First-principles data

crystal	symmetry	system	functional	remark	result
D1a WNi4	-	-	RPBE + Boltzmann transport	the same calculation in r2SCAN missed its lab check	phonon-limited resistivity at 373 K (along a) 45.7 μΩ cm; phonon-limited resistivity at 373 K (along c) 27.7 μΩ cm; phonon-limited resistivity at 373 K (averaged over directions) 37.5 μΩ cm
ordered In0.25Al0.75As	P-43m, cubic	Mo interstitial, an ordered alloy, with the pure elements as reservoirs	rev-vdW-DF2 with HSE06 band edges	a lower state may be missing; not checked against measurements	formation energy with Fermi level in mid gap 3.39 eV; most stable charge with Fermi level in mid gap 0.00 e
clean Si0.75Ge0.25(001)-2×1	-	band of the Si-H stretch of SiH bonded to three Si (one mode per cell) at the reacting site after the step AsH3(g) → AsH2* + H* (at the two atoms of one dimer (bare Si and bare Si)), 2.4 nm² cell	DFT-PBEsol	the product may have lower forms	mean length of the stretching bonds 1.506 Å
the reaction Si3H8* → SiH3SiH2SiH2* + H* on Ni/Si-terminated NiSi(111) precovered with 1.9 (EtCp) per nm²	-	1.54 nm² cell	optB88-vdW//rev-vdW-DF2	the same calculation in rev-vdW-DF2 missed its lab check on clean surfaces' barriers; a lower path, on which other bonds change too, may exist	activation barrier from the adsorbed reactant 0.74 eV; reverse activation barrier from the separately adsorbed products 2.11 eV; energy of the transition state relative to the gas-phase reactant 0.11 eV
reaction WOF4* + Si* → WOF3* + SiF* on Si-terminated tetragonal WSi2(112) precovered with 12.9 O per nm²	-	1.24 nm² cell	RPBE//rev-vdW-DF2	the surface itself rearranges; the layer rearranges into a higher form than its reference, and a lower one may exist; the barrier may be too high, as the path starts above the reactants' lowest state; may include a further rebuilding of the surface	reverse activation barrier from the separately adsorbed products 1.83 eV
amorphous InGaO_x (In/Ga = 1/5)	-	Ga atom (bonded to 4 O at 1.84 to 1.87 Å), defect-free, quenched sample 4	LAK on r2SCAN geometries	such values missed their lab check; a learned potential made the glass	quadrupole coupling C_Q of ⁷¹Ga -20.6 MHz
amorphous InGaO_x (In/Ga = 2/1)	-	Ga atom (bonded to 4 O; 2.83 Å from the defect) at interstitial H (charge -1; as H on metal; nearest metals In at 1.8 Å, Ga at 2.5 Å, Ga at 2.8 Å, Ga at 2.9 Å and Ga at 3.0 Å)	HSE06 on r2SCAN geometries	such values missed their lab check; a learned potential made the glass; usually not the lowest form at this charge; includes a lasting rearrangement of the glass	quadrupole coupling C_Q of ⁷¹Ga 21.3 MHz
C	Fd-3m	Ge on C's site next to a vacancy of C, charge 0, spin 1, about D3d symmetry, nucleus: C with 4 C at 1.54 to 1.56 Å, 2.46 Å from the atom with the most spin, mean of 6 alike	r2SCAN on HSE06 geometries	in a test radical the isotropic part was over 25% off the all-electron value	isotropic ¹³C hyperfine coupling a 5.77 MHz; axial ¹³C hyperfine coupling b (A∥ = a + 2b) 1.23 MHz
overall reaction WOCl4(g) + (4/3) NH3(g) → W(s) + (2/3) N2(g) + (1/2) O2(g) + 4 HCl(g)	-	-	CCSD(T) with measured sublimation enthalpies	-	reaction enthalpy at 298 K 3.75 eV
single Ga adatom on uncoated RuAl(110)	-	-	transition-state theory on RPBE with rev-vdW-DF2's prefactor	the same calculation in r2SCAN+rVV10 missed its lab check on barriers	rate per path of hopping in the second easiest direction (25 °C) 0.97 s⁻¹; rate per path of hopping in the second easiest direction (100 °C) 330 s⁻¹; rate per path of hopping in the second easiest direction (250 °C) 260000 s⁻¹; rate per path of hopping in the second easiest direction (400 °C) 1e+07 s⁻¹
amorphous InGaO_x (In/Ga = 1/2)	-	In atom (bonded to 4 O; to 5 O without the defect; 2.73 Å from the defect) at an O vacancy holding one H (charge +1; as H on metal; the missing O was bonded to 2 In and 1 Ga; nearest metals Ga at 1.9 Å, In at 2.7 Å, Ga at 3.0 Å, Ga at 3.2 Å and In at 3.2 Å)	DFT (r2SCAN)	not checked against measurements; a learned potential made the glass; without the cell's charged background, about 0.2 eV higher per unit of positive charge; with the core hole its sign may differ	initial-state In 1s binding-energy shift (relative to its element's mean in the defect-free film) 0.26 eV; initial-state In 1s binding-energy shift (relative to the same atom without the defect) 0.42 eV
gas-phase abstraction Ru(PhEt)(chd) + F → Ru(cyclo[C(CH2CH2)CHCHCHCHCH])(chd) + HF	-	PhEt: ethylbenzene, chd: 1,3-cyclohexadiene	transition-state theory with Eckart tunneling on PW6B95-D3(BJ)//ωB97X-D3(BJ)	not checked against measurements; in ωB97M-V at 300 °C it's limited by collisions, so only an upper bound; overstated, as the saddle lies below the reactants	log10 of the rate constant in cm³ molecule⁻¹ s⁻¹ (100 °C, high-pressure limit) -9.3; log10 of the rate constant in cm³ molecule⁻¹ s⁻¹ (200 °C, high-pressure limit) -9.2; log10 of the rate constant in cm³ molecule⁻¹ s⁻¹ (300 °C, high-pressure limit) -9.2; log10 of the rate constant in cm³ molecule⁻¹ s⁻¹ (400 °C, high-pressure limit) -9.2
elementary step PtHF5* + H* → PtF5* + H2* on Pt(111)	-	-	RPBE//rev-vdW-DF2	this method puts whole depositions too far uphill	reaction energy (each species adsorbed separately) 0.77 eV
reaction Al(CH3CH(CH2)CH3)(iPr-amd)* → Al(CH3CH(CH2)CH3)* + iPr-amd* on Al-terminated Ni2Al3(10-11)	-	iPr-amd: N,N'-diisopropylacetamidinate	harmonic transition-state theory on RPBE//rev-vdW-DF2	-	log10 of the forward rate constant in s⁻¹ (200 °C) 6.3; log10 of the forward rate constant in s⁻¹ (300 °C) 7.8; log10 of the forward rate constant in s⁻¹ (400 °C) 8.7; log10 of the backward rate constant in s⁻¹ (300 °C, per site at unit coverages) -1.2
HfO2/SiO2 (IL)/Si(001)	-	O atom (bonded to 3 Hf at 2.00 to 2.12 Å; 2.6 Å from the defect's centre; 4.5 Å into the amorphous HfO2 from the SiO2/HfO2 interface nearest the channel's upper face) at an O vacancy (charge +2; 3.5 Å into the amorphous HfO2 from the SiO2/HfO2 interface nearest the channel's upper face) in a stack	HSE06 ΔSCF	atoms' shifts narrowly missed their lab check; one small model of the interface; atoms move off their sites; the defect has rebonded away from its first site; a final state kept from drawing electrons into an empty level	core-level O 1s binding-energy shift (relative to the same atom without the defect) 0.16 eV
OH/NH-terminated β-Si3N4(0001) (6.0 OH nm⁻², 6.0 NH nm⁻²)	-	reaction O-H* + ZnEt2 → O-ZnEt* + C2H6 (first ligand exchange), 1.50 nm² cell	transition-state theory on ωB97M-V//r2SCAN+rVV10	r2SCAN+rVV10 missed its lab check on barriers	log10 of the rate constant of crossing the barrier in s⁻¹ (from the adsorbed state, 100 °C) 1.1; log10 of the rate constant of crossing the barrier in s⁻¹ (from the adsorbed state, 200 °C) 3.6; log10 of the rate constant of crossing the barrier in s⁻¹ (from the adsorbed state, 300 °C) 5.2; log10 of the rate constant of crossing the barrier in s⁻¹ (from the adsorbed state, 400 °C) 6.4
low-density non-crystalline InGaZnO4 (mass density 5.24 g/cm³)	-	In atom (with a share of the trapped electrons; neighbours O at 2.07, 2.13 and 2.21 Å; nearest metal In at 2.84 Å; 1.78 Å from the defect) at an O vacancy with one H 4.2 Å away (charge -1; as H on metal; the missing O was bonded to 2 In and 1 Zn; the metals nearest to the vacant site are In at 1.6 Å, In at 1.8 Å, Zn at 2.2 Å, Zn at 2.6 Å and In at 3.4 Å)	LAK ΔSCF on r2SCAN geometries	not checked against measurements; a learned potential made the glass; metals trap two of the electrons, and in HSE06 such forms are almost never as stable as charge +1; without the cell's charged background, about 0.2 eV higher per unit of positive charge	core-level In 3d binding-energy shift (relative to its element's mean in the defect-free film) -0.15 eV
WH3Br2 + H2 → WH4Br + HBr (gas-phase protonolysis)	-	-	collision-limit rate theory on PBE0-D3(BJ)//ωB97X-D3(BJ)	the same calculation in ωB97M-V missed its lab check on rates; no saddle was found, and the real rate may be far lower; strong spin-orbit coupling is left out	log10 of an upper bound on the rate constant in cm³ molecule⁻¹ s⁻¹ (100 °C, high-pressure limit) -28.5; log10 of an upper bound on the rate constant in cm³ molecule⁻¹ s⁻¹ (200 °C, high-pressure limit) -24.1; log10 of an upper bound on the rate constant in cm³ molecule⁻¹ s⁻¹ (300 °C, high-pressure limit) -21.2; log10 of an upper bound on the rate constant in cm³ molecule⁻¹ s⁻¹ (400 °C, high-pressure limit) -19.2
C replacing O in the Ti3AlC(001)/m-HfO2(001)/Ti3AlC(001) MIM stack	-	9.2 Å from the electrode's outer plane at interface 1, in the monoclinic HfO2, at a site bonded to 3 Hf, 7.5×10¹³ per cm²	DFT (r2SCAN)	one site in one model; includes a wider rearrangement of the stack; a lone defect's would differ; far spins add noise; not checked against measurements	formation energy at the electrode's Fermi level (against graphite and O2 molecules) 6.26 eV
O-deficient site (V_O) with added Cl close to the a-HfO2/a-SiO2 interface	-	5.5 Å into the amorphous HfO2 from interface 1	hybrid DFT (HSE06)	one site in one model; the glass itself may hold the carrier; this method missed its lab check	transition level above valence band of amorphous HfO2 (+1/0) 4.92 eV
aluminium	Fm-3m, cubic	vacancy-mediated migration of Cd, on Al's site, paired with a vacancy of Al	RPBE on r2SCAN geometries	the same calculation in r2SCAN missed its lab check on differences between solutes	activation energy of diffusion with equilibrium vacancies 1.02 eV; activation energy of diffusion at a fixed vacancy concentration 0.48 eV
single oxygen atom on the (0001) face of hafnium	-	-	DFT-PBEsol	the same calculation in r2SCAN+rVV10 missed its lab check on barriers	hopping diffusion barrier in the easiest direction 0.846 eV
monoclinic zirconium(IV) oxide	-	Ge-for-Zr substitution complexed with a Ge-for-Zr substitution, charge -1, spin 1/2, about C1 symmetry, nucleus: Ge with 5 O at 1.85 to 1.97 Å, part of the defect, 4.15 Å from the atom with the most spin	PBEsol on HSE06 geometries	this charge is never the stable one; the isotropic part lacks core polarization	isotropic ⁷³Ge hyperfine coupling a -4.44 MHz; axial ⁷³Ge hyperfine coupling b (A∥ = a + 2b) -0.06 MHz
Si-Ge bond breaking by H2O in the water-solvated SiF3-Ge(GeH3)3 cluster model of SiGe	-	3 further explicit waters, in pure water, associative path	r2SCAN-D4/SMD//B3LYP-D4	this method missed its lab check; in ωB97M-V/SMD it lies below a neighboring minimum, so is no barrier from that side	Gibbs energy of the third transition state relative to the separated reactants (H transfer, 25 °C) 25.0 kJ/mol
α-aluminum(III) oxide	R-3c, rhombohedral	N-for-O substitution complexed with a vacant O site, charge +3, C2 symmetry	PBEsol at r2SCAN's lattice	-	bond length N-O (at the defect) 1.534 Å
isolated slab with 6 metal-atom layers built from bulk antipolar Pbca Hf0.5Zr0.5O2 in the (010) orientation	-	indexed on a 10.0 × 5.2 × 5.1 Å cell, Hf and Zr in alternate planes, with 2 HF taken up on each face per 51 Å² cell	r2SCAN+rVV10	not checked against measurements; sensitive to the arrangement of H	effective coordination number in cation layer 1 (counted from the face with the higher vacuum level) 6.1; effective coordination number in cation layer 2 (counted from the face with the higher vacuum level) 6.9; effective coordination number in cation layer 3 (counted from the face with the higher vacuum level) 6.8; effective coordination number in cation layer 4 (counted from the face with the higher vacuum level) 6.9; effective coordination number in cation layer 5 (counted from the face with the higher vacuum level) 6.8; effective coordination number in cation layer 6 (counted from the face with the higher vacuum level) 6.1
bare GaN(10-10)	-	surface Ga atom (bonded to 3 N, and to Cl of the adsorbate; level with the adsorbate-free surface's top heavy atom) beside reacted HCl (split into Cl (on Ga) and H (on N)), coverage 1.01 per nm²	HSE06 ΔSCF on r2SCAN+rVV10 geometries	its lab check passed, but had no case like this; other products may be lower	core-level Ga 2p3/2 binding-energy shift (relative to the substrate's own line) 0.62 eV
HfO2	Pca21	C on O's site, charge +2, at a 4-fold site of O, C1 symmetry	RPBE at r2SCAN's lattice	-	mean distance from C to 2 O neighbours (for the defect's C) 1.503 Å
the aqueous cleavage of the Si-Si bond of Si(SiH3)(OH)2-SiH3 (a cluster model of silicon) by water	-	6 further explicit waters, in pure water, associative path	r2SCAN-D4/SMD//B3LYP-D4	this method missed its lab check	Gibbs energy of the reactant complex relative to the separated reactants (25 °C) 1.3 kJ/mol; Gibbs energy of the first intermediate relative to the separated reactants (adduct, 25 °C) 61.6 kJ/mol; Gibbs energy of the second transition state relative to the separated reactants (Si-Si breaks, 25 °C) 71.9 kJ/mol; Gibbs energy of the second intermediate relative to the separated reactants (with the bond broken and a new group on the center, 25 °C) 47.3 kJ/mol; Gibbs energy of the third transition state relative to the separated reactants (H transfer, 25 °C) 43.7 kJ/mol; Gibbs energy of the product complex relative to the separated reactants (25 °C) -96.7 kJ/mol
decomposition of adsorbed SiCl4 to adsorbed SiCl3 and adsorbed Cl on silicon-terminated NiSi2(111) with 13.0 preadsorbed silicon atoms per square nanometer	-	1.15 nm² cell	harmonic transition-state theory on r2SCAN+rVV10//rev-vdW-DF2	the same calculation in rev-vdW-DF2 missed its lab check on clean surfaces' barriers; the surface itself rearranges; the saddle is mainly another motion than the bond's breaking	log10 of the backward rate constant in s⁻¹ (300 °C, per site at unit coverages) -2.2
Ga2O3 (amorphous)	-	Ga atom (bonded to 4 O; 3.88 Å from the defect) at an O vacancy with one H 2.1 Å away (charge -1; as H on metal; the missing O was bonded to 3 Ga; the metals nearest to the vacant site are Ga at 1.4 Å, Ga at 1.6 Å, Ga at 2.2 Å, Ga at 3.2 Å and Ga at 3.6 Å)	LAK on r2SCAN geometries	such values missed their lab check; a learned potential made the glass; metals trap two of the electrons; the sign means little, as η is near 1	quadrupole coupling C_Q of ⁷¹Ga 24.9 MHz
clean Ge(100)-p(2×2) with buckled dimers	-	C atom (in C2H6N; bonded to 3 H and N; one of 2 alike) of reacted Sn(NMe2)4 (split into C6H18N3Sn (on Ge) and C2H6N (on Ge)), coverage 0.78 per nm²	HSE06 ΔSCF on r2SCAN+rVV10 geometries	its lab check passed, but had no case like this; other products may be lower	core-level C 1s binding energy (from the vacuum level of the adsorbate-free surface, calibrated to one measured line) 289.83 eV